First-principles data

| Compound | Space group | Case | Theory | Remark | Result |
|---|---|---|---|---|---|
| Fe9Al7In5 | P1 | - | DFT-HSE06 | doubtful: it includes the strain energy of another functional's geometry | formation energy 0.02 eV/atom |
| tetragonal Ag1 Al3 Pt4 Y2 | P4̄m2, tetragonal | - | MACE-MPA-0 (machine-learned potential) | - | bulk modulus 108 GPa |
| tetragonal TiSiO₄ (titanium orthosilicate) | P4̄2₁m, tetragonal | neutral native O interstitial (Oᵢ), simulation box of 48 atoms | DFT-PBEsol | - | theoretical widest gap near the Fermi level 1.847 eV; theoretical gap between filled and empty levels 1.847 eV |
| Pd2ZnSi2 | C2/m | - | DFT-PBEsol | - | density of states within about 0.4 eV of the Fermi level 0.306 states/eV per atom; shear modulus (Hill average) 47.67 GPa; Young's modulus (Hill average) 128.0 GPa; Poisson's ratio (Hill average) 0.343; longitudinal speed of sound in a polycrystal 5.313 km/s; transverse speed of sound in a polycrystal 2.600 km/s |
| hexagonal Ir3 La1 Zn2 | P6/mmm, hexagonal | neutral native Zn interstitial (Znᵢ), simulation box of 36 atoms | DFT-r2SCAN | - | largest shift of a host atom 0.884 Å |
| tetragonal In3 Sn1 | P4/mmm, tetragonal | neutral vacancy on the Sn sublattice (VSn), simulation box of 32 atoms | DFT-r2SCAN | doubtful | density of states within about 0.4 eV of the Fermi level 0.464 states/eV per atom |
| tetragonal In1 La2 Ni2 (100) surface | P4/mbm, tetragonal | film 3.8 angstroms in thickness | WC | doubtful: it includes the strain energy of another functional's geometry | surface energy 1.28 J/m2 |
| tetragonal Ag2 Au2 Sr1 | I4/mmm, tetragonal | Cu at the Ag position (CuAg), 1 out of 10 | DFT-r2SCAN | - | substitution energy 0.35 eV |
| orthorhombic In3 N6 Sc2 Y1 | Pmmm, orthorhombic | P at the N position (PN) (next to 2 In and 4 Sc), 1 out of 12 | SevenNet-l3i5 (machine-learned potential) | - | substitution energy 1.52 eV |
| cubic Al1 Pd1 Ti1 Zn1 | F4̄3m, cubic | neutral vacancy on the Al sublattice (VAl), 32-atom supercell, referenced to the pure elements | DFT-HSE06 | doubtful: it includes the strain energy of another functional's geometry | formation energy 1.40 eV |
| Pt2Al3 | P-3m1 | Sc substituting for Al (6-fold site), 1 in 18 | DFT-HSE06 | - | substitution energy 0.15 eV |
| KPdH | Cmcm | (100) surface, 5.4 Å film | HISS+SOC | doubtful: it includes the strain energy of another functional's geometry | surface energy 0.29 J/m2 |
| LiYF4 | I41/a | (001) surface, 10.7 Å film | DFT-r2SCAN | - | surface energy 0.83 J/m2 |
| trigonal Al2 Cs2 O7 Sb2 | P3̄m1, trigonal | Ba at the Cs position (BaCs), 1 out of 6 | DFT (LDA) | doubtful | net spin moment of the cell 0.046 μB; largest spin moment on one atom 0.002 μB |
| rhombohedral Mo2 Ta1 W2 | R3̄m, rhombohedral | Ti at the W position (TiW), 1 out of 14 | DFT-HSE06 | - | density of states within about 0.4 eV of the Fermi level 0.352 states/eV per atom |
| monoclinic Au4 Ti1 | C2/m, monoclinic | Li at the Ti position (LiTi), 1 out of 6 | DFT-r2SCAN | - | lattice constant a 9.200 Å; lattice constant b 3.985 Å; lattice constant c 6.512 Å; mean distance from the doped site to its 12 nearest neighbours 2.867 Å; change in volume per atom -0.431 % |